First-principles data

N12-SX predicts that BrCrI2 (Cmcm) (remark: not the ground state; doubtful: it includes the strain energy of another functional's geometry) has a relative energy vs. the Ama2 polymorph of -3.54 meV atom⁻¹.